Relaxed structures from a DFT study of the reaction O-H* + Ga(NMe2)3 → O-Ga(NMe2)2* + HNMe2 (first ligand exchange) on hydroxylated β-Ga2O3(010), with 5.8 terminal OH and 5.8 bridging OH per nm²

They can include metastable forms and reference structures, such as a clean host or a free molecule. Learned potentials proposed many of the starting structures, and made any amorphous part.

A slab (C6Ga49H50N3O88), relaxed in r2SCAN+rVV10 with the first 64 atoms held:
196
Lattice="11.595 0 0 -2.9132 11.8541 0 0 0 30" pbc="T T F"
H 0.086 2.013 6
H 5.876 2.017 6.003
H 3.481 5.823 6.08
H 9.279 5.826 6.08
H 0.776 6.104 6.14
H 6.575 6.106 6.142
H 3.143 9.469 6.338
H 8.938 9.467 6.337
O 2.661 6.245 6.365
O 8.458 6.245 6.366
O -0.102 5.953 6.536
O 5.697 5.956 6.537
O 2.764 10.25 6.752
O 8.56 10.249 6.75
O -0.211 1.915 6.909
O 5.583 1.913 6.912
H -0.789 7.461 7.335
H 5.008 7.463 7.335
H 4.661 0.448 7.402
H 10.461 0.448 7.402
H -1.98 11.414 7.382
H 3.818 11.414 7.382
H 4.384 3.201 7.571
H 10.173 3.206 7.567
Ga 0.117 4.928 8.009
Ga 5.914 4.929 8.009
Ga 2.827 6.977 7.999
Ga 8.624 6.977 8
O 1.466 0.061 8.066
O 7.263 0.061 8.067
O -1.32 7.886 8.054
O 4.477 7.888 8.054
O 1.3 11.826 8.139
O 7.098 11.827 8.137
O 1.547 3.789 8.156
O 7.344 3.789 8.156
O 4.306 3.982 8.152
O 10.102 3.982 8.155
O 1.374 8.075 8.207
O 7.172 8.075 8.207
Ga 1.709 9.922 8.244
Ga 7.506 9.922 8.243
Ga 1.116 1.959 8.26
Ga 6.912 1.959 8.261
Ga 2.921 4.041 9.534
Ga 8.717 4.042 9.535
Ga 4.236 1.048 9.645
Ga 10.034 1.049 9.644
O 2.686 2.036 9.598
O 8.483 2.036 9.598
O 0.06 5.902 9.586
O 5.857 5.903 9.587
O 2.857 5.961 9.554
O 8.654 5.961 9.555
Ga -0.029 7.827 9.558
Ga 5.768 7.827 9.558
O 0.17 9.835 9.603
O 5.967 9.835 9.604
Ga -1.381 10.825 9.586
Ga 4.416 10.825 9.586
O 2.834 9.941 9.747
O 8.632 9.941 9.747
O 0.026 1.931 9.768
O 5.823 1.93 9.769
O 4.148 3.979 11.043
O 9.947 3.978 11.049
O -1.293 7.882 11.041
O 4.506 7.88 11.04
O 1.54 3.849 11.13
O 7.338 3.845 11.136
Ga -0.037 4.839 11.069
Ga 5.761 4.836 11.068
Ga 2.899 7.004 11.073
Ga 8.694 7.001 11.076
O 1.33 8.017 11.142
O 7.128 8.013 11.136
O 4.275 0.045 11.189
O 10.073 0.048 11.186
Ga 1.331 1.871 11.216
Ga 7.128 1.866 11.223
Ga 1.553 9.991 11.213
Ga 7.345 9.991 11.209
O -1.4 11.815 11.153
O 4.394 11.811 11.163
O 2.776 2.055 12.649
Ga 2.98 4.047 12.559
Ga 8.782 4.041 12.566
O 0.044 5.906 12.569
O 5.855 5.899 12.567
O 2.811 5.966 12.592
O 8.622 5.96 12.598
Ga -0.128 7.819 12.567
Ga 5.675 7.813 12.565
O 5.888 9.8 12.642
Ga 4.352 1.064 12.729
Ga 10.15 1.063 12.731
O 0.172 1.922 12.739
O 5.972 1.912 12.75
O 8.573 2.057 12.66
O 0.092 9.801 12.655
O 8.507 9.935 12.737
Ga -1.481 10.813 12.704
Ga 4.324 10.816 12.727
O 2.707 9.947 12.751
O 4.295 4.007 13.975
O 10.09 4.005 14.005
O 4.39 7.838 14.019
O -1.407 7.854 14.033
Ga 0.083 4.891 14.085
Ga 5.88 4.895 14.091
Ga 2.807 6.957 14.141
Ga 8.604 6.958 14.144
O 7.047 7.936 14.15
O 10.07 0.026 14.247
Ga 1.41 1.904 14.246
O 1.641 3.919 14.154
O 7.436 3.905 14.179
O 1.25 7.945 14.17
Ga 7.235 9.95 14.219
Ga 1.444 9.955 14.228
O 4.266 0.029 14.263
Ga 7.213 1.895 14.267
O -1.435 11.823 14.258
O 4.354 11.826 14.285
Ga 3.238 4.004 15.517
Ga 9.009 3.984 15.523
Ga -0.283 7.843 15.539
Ga 5.504 7.848 15.534
O 0.036 1.969 15.646
O 8.599 2.148 15.628
O 2.781 2.171 15.591
O 0.111 5.945 15.611
O 5.903 5.952 15.611
O 0.07 9.701 15.612
O 5.843 9.69 15.558
O 5.841 1.972 15.677
O 2.863 5.893 15.682
O 8.664 5.885 15.681
O 2.766 9.896 15.718
O 8.535 9.859 15.723
Ga 10.031 1.012 15.82
Ga 4.229 1.068 15.777
Ga -1.42 10.764 15.774
Ga 4.418 10.819 15.845
H 5.645 2.831 16.139
H -0.035 2.754 16.222
H 5.465 5.449 16.344
H -0.339 5.459 16.342
H 3.378 6.386 16.381
H 9.189 6.385 16.369
H 8.011 10.295 16.441
H 2.24 10.04 16.52
O 4.58 4.013 16.808
O 10.332 4.035 16.875
O -1.323 7.521 17.037
O 4.469 7.542 17.038
O 7.367 11.821 17.272
O 4.167 0.274 17.432
O -1.277 11.464 17.434
H -1.675 8.3 17.476
H 4.224 8.322 17.543
O 4.695 11.391 17.503
H 6.472 11.593 17.611
H 0.305 11.848 17.582
H 0.808 0.009 17.735
H 4.31 3.572 17.698
H 10.031 4.004 17.787
H 7.041 0.225 17.973
H 2.048 2.118 18.05
H 6.554 3.104 18.077
H 8.129 2.344 18.361
H 2.011 3.854 18.414
C 7.144 2.549 18.808
C 2.318 2.866 18.797
N 3.756 2.849 19.046
Ga 4.615 1.154 19.199
N 6.494 1.302 19.177
H 0.522 9.895 19.307
H 2.259 10.212 19.488
H 1.726 2.682 19.705
H 7.307 3.207 19.677
H 3.856 4.832 19.762
H 8.23 0.452 20.02
C 1.288 10.318 19.983
C 4.103 3.813 20.087
C 7.196 0.687 20.301
H 5.174 3.781 20.293
N 1.04 11.701 20.327
H -1.093 11.557 20.367
H 3.791 11.616 20.6
H 1.306 9.687 20.883
C 2.678 0.019 20.986
H 3.568 3.627 21.029
H 7.23 1.349 21.18
H 2.526 1.065 21.261
H -0.274 11.284 21.913

A slab (C6Ga49H50N3O88), relaxed in r2SCAN+rVV10 with the first 64 atoms held:
196
Lattice="11.595 0 0 -2.9132 11.8541 0 0 0 30" pbc="T T F"
H 0.086 2.013 6
H 5.876 2.017 6.003
H 3.481 5.823 6.08
H 9.279 5.826 6.08
H 0.776 6.104 6.14
H 6.575 6.106 6.142
H 3.143 9.469 6.338
H 8.938 9.467 6.337
O 2.661 6.245 6.365
O 8.458 6.245 6.366
O -0.102 5.953 6.536
O 5.697 5.956 6.537
O 2.764 10.25 6.752
O 8.56 10.249 6.75
O -0.211 1.915 6.909
O 5.583 1.913 6.912
H -0.789 7.461 7.335
H 5.008 7.463 7.335
H 4.661 0.448 7.402
H 10.461 0.448 7.402
H -1.98 11.414 7.382
H 3.818 11.414 7.382
H 4.384 3.201 7.571
H 10.173 3.206 7.567
Ga 0.117 4.928 8.009
Ga 5.914 4.929 8.009
Ga 2.827 6.977 7.999
Ga 8.624 6.977 8
O 1.466 0.061 8.066
O 7.263 0.061 8.067
O -1.32 7.886 8.054
O 4.477 7.888 8.054
O 1.3 11.826 8.139
O 7.098 11.827 8.137
O 1.547 3.789 8.156
O 7.344 3.789 8.156
O 4.306 3.982 8.152
O 10.102 3.982 8.155
O 1.374 8.075 8.207
O 7.172 8.075 8.207
Ga 1.709 9.922 8.244
Ga 7.506 9.922 8.243
Ga 1.116 1.959 8.26
Ga 6.912 1.959 8.261
Ga 2.921 4.041 9.534
Ga 8.717 4.042 9.535
Ga 4.236 1.048 9.645
Ga 10.034 1.049 9.644
O 2.686 2.036 9.598
O 8.483 2.036 9.598
O 0.06 5.902 9.586
O 5.857 5.903 9.587
O 2.857 5.961 9.554
O 8.654 5.961 9.555
Ga -0.029 7.827 9.558
Ga 5.768 7.827 9.558
O 0.17 9.835 9.603
O 5.967 9.835 9.604
Ga -1.381 10.825 9.586
Ga 4.416 10.825 9.586
O 2.834 9.941 9.747
O 8.632 9.941 9.747
O 0.026 1.931 9.768
O 5.823 1.93 9.769
O 4.148 3.978 11.042
O 9.946 3.978 11.049
O -1.293 7.881 11.041
O 4.506 7.881 11.04
O 1.54 3.849 11.13
O 7.338 3.844 11.137
Ga -0.037 4.839 11.069
Ga 5.76 4.836 11.068
Ga 2.899 7.004 11.072
Ga 8.694 7.001 11.076
O 1.331 8.018 11.142
O 7.128 8.013 11.135
O 4.275 0.047 11.191
O 10.074 0.048 11.187
Ga 1.331 1.87 11.216
Ga 7.127 1.866 11.224
Ga 1.553 9.992 11.212
Ga 7.345 9.992 11.209
O -1.4 11.815 11.153
O 4.395 11.811 11.162
Ga 2.981 4.047 12.558
Ga 8.782 4.04 12.566
O 0.044 5.905 12.569
O 5.856 5.9 12.565
O 2.811 5.966 12.591
O 8.622 5.959 12.597
Ga -0.128 7.818 12.566
Ga 5.676 7.814 12.565
O 5.888 9.8 12.642
Ga 4.352 1.063 12.736
Ga 10.151 1.064 12.731
O 0.173 1.923 12.739
O 2.776 2.054 12.65
O 8.573 2.057 12.66
O 0.092 9.802 12.656
O 8.507 9.935 12.737
Ga -1.482 10.813 12.702
Ga 4.324 10.816 12.726
O 5.972 1.909 12.753
O 2.706 9.95 12.751
O 4.297 4.007 13.97
O 10.09 4.004 14.006
O 4.391 7.839 14.018
O -1.407 7.854 14.031
Ga 0.084 4.889 14.085
Ga 5.881 4.896 14.09
Ga 2.807 6.958 14.14
Ga 8.604 6.957 14.143
O 7.049 7.936 14.148
O 10.071 0.026 14.246
Ga 1.411 1.905 14.247
O 1.642 3.919 14.153
O 7.436 3.904 14.18
O 1.249 7.944 14.169
Ga 7.237 9.949 14.219
Ga 1.443 9.956 14.227
O 4.265 0.03 14.274
Ga 7.21 1.894 14.272
O -1.433 11.823 14.256
O 4.355 11.825 14.286
Ga 3.244 4.005 15.514
Ga 9.009 3.984 15.523
Ga -0.283 7.842 15.537
Ga 5.505 7.847 15.534
O 0.036 1.969 15.645
O 8.598 2.147 15.629
O 2.782 2.174 15.595
O 0.112 5.944 15.61
O 5.906 5.954 15.607
O 0.071 9.699 15.612
O 5.846 9.689 15.557
O 5.841 1.969 15.686
O 2.864 5.894 15.682
O 8.665 5.885 15.681
O 2.769 9.89 15.711
O 8.537 9.861 15.723
Ga 10.031 1.011 15.819
Ga 4.227 1.068 15.791
Ga -1.418 10.765 15.772
Ga 4.419 10.816 15.843
H 5.64 2.833 16.141
H -0.033 2.752 16.223
H 5.465 5.443 16.336
H -0.339 5.46 16.342
H 3.379 6.385 16.38
H 9.191 6.385 16.369
H 8.013 10.298 16.44
H 2.246 10.016 16.516
O 4.597 4.018 16.792
O 10.331 4.036 16.876
O -1.322 7.522 17.037
O 4.471 7.544 17.039
O 7.363 11.819 17.271
O -1.264 11.468 17.427
O 4.15 0.299 17.461
H -1.678 8.302 17.471
H 4.236 8.324 17.549
O 4.689 11.384 17.503
H 3.195 0.02 17.611
H 6.467 11.59 17.608
H 0.832 0.021 17.743
H 4.321 3.59 17.698
H 10.03 4.001 17.788
H 7.031 0.216 17.971
H 2.058 2.19 18.09
H 6.633 3.096 18.099
H 8.176 2.282 18.406
H 2.013 3.919 18.488
C 7.191 2.516 18.837
C 2.345 2.928 18.84
N 3.792 2.922 19.032
Ga 4.603 1.199 19.185
N 6.49 1.287 19.175
H 1.46 10.158 19.215
H 7.359 3.159 19.715
H 3.943 4.923 19.688
H 1.793 2.714 19.766
H 8.181 0.372 20.043
C 4.177 3.908 20.039
H 5.251 3.862 20.226
H 0.054 9.884 20.248
C 1.012 10.423 20.177
C 7.144 0.624 20.3
N 0.816 11.847 20.273
H 3.712 11.551 20.545
H 3.657 3.761 20.995
H 1.665 10.022 20.972
H 7.167 1.253 21.202
C 3.152 0.392 21.531
H 3.01 1.475 21.566
H -0.748 11.781 21.682
H 3.773 0.112 22.4

A slab (C6Ga49H50N3O88), relaxed in r2SCAN+rVV10 with the first 64 atoms held:
196
Lattice="11.595 0 0 -2.9132 11.8541 0 0 0 30" pbc="T T F"
H 0.086 2.013 6
H 5.876 2.017 6.003
H 3.481 5.823 6.08
H 9.279 5.826 6.08
H 0.776 6.104 6.14
H 6.575 6.106 6.142
H 3.143 9.469 6.338
H 8.938 9.467 6.337
O 2.661 6.245 6.365
O 8.458 6.245 6.366
O -0.102 5.953 6.536
O 5.697 5.956 6.537
O 2.764 10.25 6.752
O 8.56 10.249 6.75
O -0.211 1.915 6.909
O 5.583 1.913 6.912
H -0.789 7.461 7.335
H 5.008 7.463 7.335
H 4.661 0.448 7.402
H 10.461 0.448 7.402
H -1.98 11.414 7.382
H 3.818 11.414 7.382
H 4.384 3.201 7.571
H 10.173 3.206 7.567
Ga 0.117 4.928 8.009
Ga 5.914 4.929 8.009
Ga 2.827 6.977 7.999
Ga 8.624 6.977 8
O 1.466 0.061 8.066
O 7.263 0.061 8.067
O -1.32 7.886 8.054
O 4.477 7.888 8.054
O 1.3 11.826 8.139
O 7.098 11.827 8.137
O 1.547 3.789 8.156
O 7.344 3.789 8.156
O 4.306 3.982 8.152
O 10.102 3.982 8.155
O 1.374 8.075 8.207
O 7.172 8.075 8.207
Ga 1.709 9.922 8.244
Ga 7.506 9.922 8.243
Ga 1.116 1.959 8.26
Ga 6.912 1.959 8.261
Ga 2.921 4.041 9.534
Ga 8.717 4.042 9.535
Ga 4.236 1.048 9.645
Ga 10.034 1.049 9.644
O 2.686 2.036 9.598
O 8.483 2.036 9.598
O 0.06 5.902 9.586
O 5.857 5.903 9.587
O 2.857 5.961 9.554
O 8.654 5.961 9.555
Ga -0.029 7.827 9.558
Ga 5.768 7.827 9.558
O 0.17 9.835 9.603
O 5.967 9.835 9.604
Ga -1.381 10.825 9.586
Ga 4.416 10.825 9.586
O 2.834 9.941 9.747
O 8.632 9.941 9.747
O 0.026 1.931 9.768
O 5.823 1.93 9.769
O 4.151 3.978 11.042
O 9.948 3.981 11.046
O -1.29 7.881 11.039
O 1.54 3.847 11.125
O 7.337 3.852 11.132
Ga -0.034 4.84 11.069
Ga 5.759 4.844 11.072
Ga 2.909 7.011 11.064
Ga 8.691 7.012 11.066
O 4.514 7.888 11.062
O 1.335 8.016 11.141
O 4.282 0.044 11.187
O 10.064 0.041 11.184
Ga 1.329 1.864 11.213
Ga 7.127 1.87 11.219
O 7.125 8.019 11.152
Ga 1.554 9.992 11.215
Ga 7.346 9.985 11.216
O -1.401 11.807 11.156
O 4.393 11.813 11.161
O 2.772 2.047 12.638
Ga 2.976 4.041 12.553
Ga 8.778 4.05 12.556
O 0.061 5.906 12.571
O 5.853 5.912 12.57
O 2.833 5.967 12.578
O 8.621 5.969 12.584
Ga -0.117 7.817 12.558
Ga 5.659 7.825 12.628
O 0.096 9.797 12.649
Ga 4.352 1.067 12.726
Ga 10.139 1.059 12.725
O 0.162 1.908 12.726
O 5.968 1.924 12.74
O 8.568 2.066 12.657
O 5.886 9.803 12.669
Ga -1.483 10.804 12.709
Ga 4.32 10.819 12.721
O 2.714 9.933 12.758
O 8.498 9.938 12.753
O 4.294 3.976 13.97
O 10.085 4.01 13.993
O -1.393 7.853 14.017
O 1.628 3.878 14.123
Ga 0.09 4.88 14.083
Ga 5.857 4.911 14.088
Ga 2.852 6.966 14.115
Ga 8.607 6.982 14.115
O 4.447 7.827 14.125
O 4.279 0.036 14.249
Ga 1.407 1.893 14.229
O 7.422 3.928 14.171
O 7.054 7.946 14.215
O 1.284 7.954 14.19
Ga 1.438 9.965 14.23
Ga 7.218 9.95 14.241
O 10.048 0.035 14.254
Ga 7.192 1.917 14.256
O -1.432 11.827 14.253
O 4.349 11.846 14.267
Ga 3.235 3.95 15.508
Ga 8.995 4.002 15.498
Ga -0.27 7.847 15.521
O 0.022 1.986 15.615
O 2.766 2.143 15.621
O 8.566 2.175 15.627
O 2.756 5.796 15.58
O 0.074 5.937 15.605
O 5.78 5.902 15.647
O 8.648 5.9 15.647
O 0.044 9.702 15.579
O 5.819 9.706 15.61
O 5.81 1.982 15.662
O 8.528 9.93 15.73
Ga 4.205 1.033 15.81
Ga 10.009 1.053 15.799
Ga 5.587 7.825 15.764
O 2.716 9.974 15.802
Ga -1.402 10.806 15.797
Ga 4.408 10.842 15.818
H -0.003 2.746 16.221
H 5.744 2.757 16.253
H 5.309 5.272 16.287
H -0.386 5.457 16.335
H 3.149 6.343 16.297
H 9.19 6.383 16.323
H 8.004 10.365 16.442
H 2.174 10.477 16.48
H 3.258 8.574 16.554
O 3.822 7.799 16.795
O 4.504 4.049 16.877
O 10.292 4.061 16.877
O -1.295 7.549 17.041
O 10.25 0.077 17.299
O 1.501 11.833 17.265
H -1.582 8.351 17.487
O -1.245 11.496 17.453
O 4.593 11.587 17.45
H 0.859 0.091 17.729
H 6.712 0.205 17.725
H 4.235 4.632 17.679
H 0.622 11.675 17.658
H 6.457 11.81 17.698
H 9.981 3.99 17.783
H 6.74 5.589 17.892
H 8.138 6.681 17.949
N 6.258 7.658 17.867
H 7.853 9.047 17.92
H 1.929 6.128 18.09
H 6.243 9.751 18.18
C 7.111 6.532 18.287
C 6.877 8.892 18.384
Ga 4.431 7.511 18.586
H 1.861 8.642 18.802
N 3.858 5.696 18.863
H 2.056 4.602 18.975
C 2.395 5.647 18.954
H 2.53 10.274 18.973
H 7.144 6.471 19.382
H 7.037 8.824 19.466
C 2.437 9.295 19.466
N 3.72 8.705 19.799
H 2.016 6.138 19.862
H 5.504 5.032 20.005
H 4.054 4.039 20.149
C 4.416 5.07 20.062
H 4.766 10.53 20.17
H 1.832 9.442 20.373
C 4.495 9.576 20.653
H 4.133 5.601 20.983
H 5.416 9.09 20.979
H 3.922 9.822 21.559

A slab (C6Ga49H50N3O88), relaxed in r2SCAN+rVV10 with the first 64 atoms held:
196
Lattice="11.595 0 0 -2.9132 11.8541 0 0 0 30" pbc="T T F"
H 0.086 2.013 6
H 5.876 2.017 6.003
H 3.481 5.823 6.08
H 9.279 5.826 6.08
H 0.776 6.104 6.14
H 6.575 6.106 6.142
H 3.143 9.469 6.338
H 8.938 9.467 6.337
O 2.661 6.245 6.366
O 8.458 6.245 6.366
O -0.102 5.953 6.536
O 5.697 5.956 6.538
O 8.56 10.249 6.75
O 2.764 10.25 6.752
O -0.211 1.915 6.909
O 5.583 1.913 6.912
H -0.789 7.461 7.334
H 5.008 7.463 7.335
H 4.661 0.448 7.402
H 10.461 0.448 7.402
H -1.98 11.414 7.382
H 3.818 11.414 7.382
H 4.384 3.201 7.571
H 10.173 3.206 7.567
Ga 0.117 4.928 8.009
Ga 5.914 4.929 8.009
Ga 2.827 6.977 7.999
Ga 8.624 6.977 8
O 1.466 0.061 8.066
O 7.262 0.062 8.067
O -1.32 7.886 8.054
O 4.476 7.888 8.054
O 1.3 11.826 8.138
O 7.098 11.827 8.137
O 1.547 3.789 8.156
O 7.344 3.789 8.156
O 4.306 3.982 8.152
O 10.102 3.982 8.155
O 1.374 8.075 8.206
O 7.172 8.075 8.206
Ga 1.709 9.922 8.244
Ga 7.506 9.922 8.244
Ga 1.116 1.959 8.26
Ga 6.912 1.959 8.261
Ga 2.921 4.041 9.534
Ga 8.717 4.042 9.535
Ga 4.236 1.048 9.644
Ga 10.034 1.049 9.644
O 2.686 2.036 9.598
O 8.483 2.036 9.598
O 0.06 5.902 9.586
O 5.857 5.903 9.587
O 2.857 5.961 9.554
O 8.654 5.961 9.554
Ga -0.03 7.827 9.558
Ga 5.768 7.827 9.558
O 0.17 9.834 9.603
O 5.967 9.835 9.604
Ga -1.381 10.825 9.586
Ga 4.416 10.825 9.586
O 2.834 9.941 9.747
O 8.632 9.941 9.747
O 0.026 1.931 9.768
O 5.823 1.93 9.769
O 4.151 3.981 11.046
O 9.948 3.978 11.042
O 4.507 7.882 11.04
O 7.338 3.848 11.125
O 1.54 3.851 11.132
Ga -0.038 4.844 11.072
Ga 5.763 4.841 11.07
Ga 2.893 7.012 11.066
Ga 8.706 7.01 11.065
O -1.284 7.888 11.061
O 7.133 8.017 11.141
O 4.267 0.041 11.184
O 10.079 0.044 11.186
Ga 1.33 1.871 11.219
Ga 7.127 1.863 11.214
O 1.328 8.018 11.151
Ga 1.548 9.985 11.216
Ga 7.352 9.992 11.215
O -1.404 11.812 11.16
O 4.397 11.807 11.157
O 8.57 2.047 12.638
Ga 2.981 4.05 12.555
Ga 8.774 4.04 12.553
O 0.056 5.911 12.568
O 5.858 5.906 12.572
O 2.825 5.969 12.585
O 8.63 5.966 12.578
Ga -0.138 7.824 12.627
Ga 5.68 7.818 12.559
Ga 4.341 1.06 12.725
Ga 10.149 1.067 12.725
O 0.17 1.925 12.74
O 5.959 1.909 12.726
O 2.77 2.066 12.657
O 0.089 9.803 12.668
O 5.894 9.798 12.651
Ga -1.477 10.82 12.721
Ga 4.315 10.804 12.71
O 2.701 9.937 12.753
O 8.512 9.934 12.758
O 4.287 4.008 13.993
O 10.091 3.975 13.97
O 4.406 7.853 14.02
O 7.425 3.878 14.123
Ga 0.058 4.911 14.087
Ga 5.887 4.879 14.083
Ga 2.812 6.983 14.115
Ga 8.65 6.966 14.115
O -1.35 7.825 14.123
O 10.071 0.037 14.249
Ga 7.204 1.894 14.229
O 1.623 3.927 14.17
O 1.258 7.946 14.216
O 7.082 7.954 14.191
Ga 1.421 9.951 14.242
Ga 7.236 9.966 14.231
O 4.25 0.035 14.253
Ga 1.393 1.917 14.257
O -1.448 11.846 14.267
O 4.366 11.827 14.254
Ga 9.032 3.949 15.507
Ga 3.196 4.002 15.497
Ga 5.53 7.847 15.522
O 5.819 1.988 15.616
O 8.563 2.143 15.622
O 2.767 2.175 15.629
O 8.553 5.795 15.58
O -0.017 5.901 15.646
O 2.853 5.901 15.647
O 5.87 5.935 15.605
O 0.021 9.706 15.608
O 5.843 9.702 15.58
O 0.013 1.983 15.664
O 2.73 9.932 15.733
Ga 10.003 1.034 15.812
Ga 4.211 1.054 15.798
Ga -0.207 7.824 15.762
O 8.514 9.976 15.802
Ga -1.388 10.842 15.818
Ga 4.396 10.806 15.798
H 5.789 2.752 16.217
H -0.058 2.762 16.251
H -0.49 5.269 16.284
H 5.415 5.459 16.338
H 8.948 6.342 16.296
H 3.398 6.379 16.324
H 2.207 10.375 16.441
H 7.972 10.479 16.481
H 9.057 8.571 16.557
O 9.623 7.798 16.794
O 10.303 4.049 16.873
O 4.488 4.06 16.879
O 4.515 7.548 17.048
O 4.455 0.077 17.296
O 7.3 11.833 17.265
H 4.232 8.349 17.498
O 4.556 11.495 17.454
O -1.2 11.587 17.45
H 6.662 0.094 17.73
H 0.926 0.219 17.72
H 10.034 4.63 17.68
H 6.421 11.674 17.658
H 0.661 11.806 17.694
H 4.173 3.962 17.781
H 0.965 5.589 17.889
N 0.461 7.653 17.866
H 2.04 9.061 17.916
H 2.351 6.698 17.952
H 7.729 6.113 18.087
H 0.423 9.746 18.18
C 1.325 6.536 18.288
C 1.068 8.894 18.384
Ga -1.363 7.498 18.584
H 7.667 8.649 18.774
N 9.659 5.683 18.861
H 8.361 10.271 18.948
H 7.854 4.593 18.983
C 8.195 5.637 18.955
H 1.355 6.472 19.383
C 8.244 9.296 19.444
H 1.23 8.828 19.465
N -2.084 8.685 19.8
H 7.819 6.138 19.858
H -0.286 5.027 20.004
H 9.864 4.026 20.147
C 10.22 5.059 20.061
H -1.014 10.491 20.2
H 7.628 9.456 20.34
C -1.311 9.539 20.672
H 9.933 5.588 20.981
H -0.405 9.035 21.014
H -1.897 9.789 21.568

A slab (C4Ga49H43N2O88), relaxed in r2SCAN+rVV10 with the first 64 atoms held:
186
Lattice="11.595 0 0 -2.9132 11.8541 0 0 0 30" pbc="T T F"
H 0.086 2.013 6
H 5.876 2.017 6.003
H 3.481 5.823 6.08
H 9.279 5.826 6.08
H 0.776 6.104 6.14
H 6.575 6.106 6.142
H 3.143 9.469 6.338
H 8.938 9.467 6.337
O 2.661 6.245 6.365
O 8.458 6.245 6.366
O -0.102 5.953 6.536
O 5.697 5.956 6.537
O 2.764 10.25 6.752
O 8.56 10.249 6.75
O -0.211 1.915 6.909
O 5.583 1.913 6.912
H -0.789 7.461 7.335
H 5.008 7.463 7.335
H 4.661 0.448 7.402
H 10.461 0.448 7.402
H -1.98 11.414 7.382
H 3.818 11.414 7.382
H 4.384 3.201 7.571
H 10.173 3.206 7.567
Ga 0.117 4.928 8.009
Ga 5.914 4.929 8.009
Ga 2.827 6.977 7.999
Ga 8.624 6.977 8
O 1.466 0.061 8.066
O 7.263 0.061 8.067
O -1.32 7.886 8.054
O 4.477 7.888 8.054
O 1.3 11.826 8.139
O 7.098 11.827 8.137
O 1.547 3.789 8.156
O 7.344 3.789 8.156
O 4.306 3.982 8.152
O 10.102 3.982 8.155
O 1.374 8.075 8.207
O 7.172 8.075 8.207
Ga 1.709 9.922 8.244
Ga 7.506 9.922 8.243
Ga 1.116 1.959 8.26
Ga 6.912 1.959 8.261
Ga 2.921 4.041 9.534
Ga 8.717 4.042 9.535
Ga 4.236 1.048 9.645
Ga 10.034 1.049 9.644
O 2.686 2.036 9.598
O 8.483 2.036 9.598
O 0.06 5.902 9.586
O 5.857 5.903 9.587
O 2.857 5.961 9.554
O 8.654 5.961 9.555
Ga -0.029 7.827 9.558
Ga 5.768 7.827 9.558
O 0.17 9.835 9.603
O 5.967 9.835 9.604
Ga -1.381 10.825 9.586
Ga 4.416 10.825 9.586
O 2.834 9.941 9.747
O 8.632 9.941 9.747
O 0.026 1.931 9.768
O 5.823 1.93 9.769
O 4.141 3.987 11.047
O -1.284 7.871 11.044
O 1.536 3.855 11.126
O 7.333 3.852 11.149
O 9.93 3.977 11.08
Ga -0.053 4.833 11.072
Ga 5.758 4.842 11.077
Ga 2.908 6.99 11.084
Ga 8.694 7.007 11.061
O 4.504 7.889 11.05
O 1.336 7.997 11.139
O 7.128 8.018 11.13
O 4.395 11.829 11.144
O 4.28 0.043 11.186
O 10.069 0.051 11.186
Ga 1.328 1.87 11.218
Ga 7.121 1.889 11.222
Ga 1.555 9.987 11.207
Ga 7.352 9.993 11.206
O -1.396 11.814 11.154
O 2.761 2.049 12.644
Ga 2.951 4.045 12.553
Ga 8.781 4.054 12.646
O 0.046 5.866 12.595
O 5.83 5.914 12.573
O 2.845 5.974 12.623
O 8.607 5.968 12.574
Ga -0.09 7.784 12.551
Ga 5.673 7.826 12.572
O 0.114 9.78 12.64
O 5.898 9.807 12.635
Ga 4.345 1.07 12.724
Ga 10.144 1.081 12.717
O 0.155 1.949 12.732
O 8.564 2.072 12.67
O 2.73 9.911 12.728
O 8.524 9.954 12.73
Ga -1.45 10.805 12.702
Ga 4.327 10.814 12.683
O 5.963 1.922 12.753
O 4.267 3.961 13.956
O -1.346 7.849 14.009
Ga -0.003 4.826 14.11
Ga 5.832 4.897 14.098
Ga 8.66 6.978 14.089
O 4.455 7.876 14.124
O 7.117 7.988 14.093
O 10.073 0.058 14.24
Ga 7.23 1.911 14.237
O 1.593 3.878 14.168
O 7.373 3.913 14.222
O 9.956 4.069 14.16
Ga 2.899 6.953 14.187
O 1.308 7.917 14.196
Ga 1.467 9.93 14.204
Ga 7.257 10.008 14.203
O -1.433 11.829 14.249
O 4.378 11.821 14.225
O 1.355 11.852 14.222
Ga 1.394 1.897 14.254
Ga 3.256 3.951 15.501
Ga 5.811 7.82 15.51
Ga -0.24 7.859 15.518
O 2.819 2.129 15.607
O 5.679 5.936 15.57
O 0.062 9.711 15.558
O 5.858 9.721 15.575
O 5.877 1.825 15.744
O 0.04 1.962 15.664
O 8.55 2.158 15.653
O 2.785 5.817 15.726
O 0.191 5.928 15.65
O 8.672 6.041 15.665
O 2.757 9.828 15.73
O 8.543 9.895 15.713
Ga 4.386 10.761 15.741
Ga 4.194 0.937 15.808
Ga 10.003 1.066 15.798
Ga 8.749 4.075 15.837
Ga -1.402 10.794 15.785
H 1.814 5.85 15.93
H -0.122 2.811 16.14
H -0.343 5.415 16.329
H 9.194 6.566 16.332
H 6.447 1.334 16.39
H 2.207 10.226 16.445
H 8.007 10.279 16.444
H 5.183 3.159 16.577
O 10.444 4.053 16.805
O 4.591 3.89 16.854
O -1.239 7.572 17.048
O 4.337 11.801 17.245
O 10.181 0.016 17.267
O 6.379 7.501 17.265
O 1.491 11.769 17.287
Ga 5.776 5.419 17.392
O -1.242 11.495 17.434
H -1.564 8.377 17.461
N 7.535 4.436 17.599
H 0.882 0.128 17.699
H 0.608 11.628 17.678
H 3.518 11.635 17.737
H 6.396 11.745 17.67
H 6.714 2.479 17.813
H 10.366 3.996 17.761
H 6.215 8.179 17.925
H 8.506 6.281 18.104
C 7.302 3.194 18.371
C 8.261 5.323 18.548
H 8.256 2.712 18.614
H 3.488 4.192 18.837
H 9.181 4.855 18.912
N 4.941 5.696 19.044
H 2.806 5.828 18.973
H 6.776 3.422 19.304
C 3.62 5.161 19.313
H 7.635 5.495 19.431
H 4.516 7.757 19.468
C 5.148 6.909 19.8
H 6.191 7.231 19.769
H 3.485 5.023 20.395
H 4.904 6.738 20.857
